{"compound": "c-silicon", "system": "Au_{Si}-Si_{i} associate, charge -1, atom: Au with 5 Si at 2.29 to 2.58 Å, part of the defect", "method": "r²SCAN ΔSCF", "remark": "such values missed their lab check, which had only other elements; the reference defect: the ground state's spin is unsure; one k-point can split like atoms by about 0.3 eV; the frozen core may make Au's shifts too large", "initial-state contribution to the Au 4f core-level shift relative to substitutional Au on the Si site in charge state -1 [eV]": -0.30}
{"compound": "monoclinic hafnia", "system": "Au_{Hf} defect, charge +1, atom: Au with 6 O at 1.97 to 2.11 Å, part of the defect", "method": "r²SCAN ΔSCF", "remark": "such values missed their lab check, which had only other elements; the frozen core may make Au's shifts too large", "initial-state contribution to the Au 4f core-level shift relative to substitutional Au on the Hf site in charge state -3 [eV]": 6.14}